{"formula": "Ba2ZnAsSb (100)", "sg": "P2_1/m", "case": "14.9 Å thick film", "xc": "r²SCAN", "ionization potential (IP) [eV]": 3.09}
{"formula": "L12 Pt3In", "sg": "Pm-3m", "case": "W(In), 1-in-8 replacement", "xc": "AM05", "mean density of states in a window of roughly ±0.4 eV centred on E_F [states/eV per atom]": 0.580}
{"formula": "AlB3N4", "sg": "R3m", "xc": "PET-MAD-S 1.6 (machine-learned potential)", "volume [Å3/atom]": 7.0}
{"formula": "Ti3Ru2Pt", "sg": "P4/mmm", "case": "(110) surface, 8.8 Å film", "xc": "vdW-DF2", "mean density of states in a window of roughly ±0.2 eV centred on E_F [states/eV per atom]": 0.744}